When orthorhombic TiAlO3 (space group Pnma) (-3% uniaxial strain parallel to [010]) is calculated with PBEsol+DMFT, the theoretical band gap is 1.16 eV.

We ran rVV10 on triclinic C10H10AuN2S8 (space group P-1) and found that its theoretical band gap is 0.15 eV.